Calculated properties

## non-crystalline In-Ga oxide of metal composition In:Ga = 3:1, In atom (bonded to 6 O at 2.05 to 2.62 Å), quenched, defect-free, sample ID 5
r2SCAN meta-GGA results
remark: such values missed their lab check, which had only other elements; a learned potential made the glass; the sign means little, as η is near 1
quadrupole coupling C_Q of ¹¹⁵In: 284 MHz
field-gradient asymmetry η: 0.97

## amorphous In-Zn oxide (In:Zn = 5:1), In atom (with a share of the trapped electrons; neighbours O at 2.04, 2.13, 2.16 and 2.38 Å; nearest metal In at 2.83 Å; 2.45 Å from the defect) at interstitial H (charge -1; as a hydroxyl; nearest metals In at 2.4 Å, Zn at 2.5 Å, In at 2.7 Å, In at 2.9 Å and In at 2.9 Å)
LAK on r2SCAN geometries results
remark: such values missed their lab check, which had only other elements; a learned potential made the glass; it may ionize in a larger cell; metals trap two of the electrons, and in HSE06 such forms are almost never as stable as charge +1; the sign means little, as η is near 1
quadrupole coupling C_Q of ¹¹⁵In: 194 MHz
field-gradient asymmetry η: 0.94